First-principles data

When Sn<sub>2</sub>NiPd (P2<sub>1</sub>/m) (at 6 GPa) is calculated with r²SCAN, the length of lattice vector a is 5.881 angstrom, the b-axis lattice constant is 3.820 angstrom, the unit-cell edge length c is 6.143 angstrom, the volumetric mass density is 9.686 g cm⁻³, the average nearest-neighbor distance ⟨d<sub>NN</sub>⟩ is 2.547 angstrom and the average distance from the Sn site to its first coordination shell is 2.698 angstrom.

We ran GGA-PBEsol on barium nickelate (P6<sub>3</sub>mc) (+2.25% biaxial strain in the (0001) plane) and found that its calculated energy band gap is 1.19 eV.

We ran r²SCAN on Al<sub>2</sub>Ga<sub>2</sub>N<sub>3</sub>P (R3m) (+0.5% biaxial strain in the (0001) plane) and found that its length of lattice vector a is 3.298 angstrom, its unit-cell edge length c is 32.96 angstrom, its volumetric mass density is 4.275 g cm⁻³, its average nearest-neighbor distance ⟨d<sub>NN</sub>⟩ is 1.982 angstrom, its shortest N nearest-neighbour distance is 1.891 angstrom and its d<sub>max</sub> from N to its first coordination shell is 2.002 angstrom.

We ran HSE on MgCd3SeTe3 (R3m) and found that its calculated E<sub>g</sub>^dir is 1.628 eV.

When UMo₄C₄ (I4/m, #87) is calculated with r²SCAN (remark: without LO-TO splitting), the highest phonon wavenumber at q = 0 (without LO–TO splitting) is 686 cm⁻¹.

When AuPdTaMg (P4mm) is calculated with r²SCAN, the ΔH<sub>f</sub> is -0.37 eV atom⁻¹.

We ran rVV10 on C24H16 (P21) (at 2 GPa) (remark: without LO-TO splitting) and found that its highest phonon wavenumber at q = 0 (without LO–TO splitting) is 3152 cm⁻¹.

We ran r²SCAN on SrPbGe2O6 (Fm-3m) (+0.75% uniaxial strain along [111]) and found that its calculated energy band gap is 0.39 eV.